Simulation summary

Compound & Case & Functional & Remark & Result \\
\hline
vacant O site near the interface of SiO2 on the (001) surface of Si0.5Ge0.5 strained to Si & 5.7 Å into the amorphous SiO2 from interface 1, total charge +1, reaction: Si-H-Si → Si-Si + H on a nearby anion & r2SCAN meta-GGA & one path at one site in one model; not checked against measurements & E_TS − E_IS 2.47 eV \\
a regular Si-O bond near the interface of amorphous Y2O3 on amorphous SiO2 & 0.7 Å into the amorphous SiO2 from interface 1, total charge 0, reaction: among the atoms of Si-O + a free H atom, a step that breaks Y-O, Y-O and Si-O and forms Y-O, Y-O, Y-O and O-H & LC-ωPBE & one path at one site in one model; a more direct path may be much lower; an end point may not be fully relaxed; may include a change elsewhere in the stack; not checked against measurements & E_TS − E_IS 1.47 eV; activation energy of the reverse reaction 2.01 eV \\